Task: estimate the WC result for B1 InSe.
Answer: electronic density of states near the Fermi level (within about 0.2 eV) 0.499 states/eV per atom, Fermi-surface average of v_F 8.359 10⁵ m/s, direction-averaged Drude plasma frequency 6.527 eV and ρ × λ (directional average) 10.80 10⁻¹⁶ Ω m²